Q: What does DFT (PBEsol) give for KAg$_{3}$Br$_{4}$ (Pm$\bar{3}$m, No. 221) (remark: doubtful: the cell and its end members may not have kept one structure)?
A: The energy of mixing from AgBr and KBr in the Fm-3m structure is 80.00 meV/atom.

Q: What does DFT (PBEsol) give for K$_{3}$AgBr$_{4}$ (Pm$\bar{3}$m, No. 221) (remark: doubtful: the cell and its end members may not have kept one structure)?
A: The energy of mixing from AgBr and KBr in the Fm-3m structure is 76.67 meV/atom.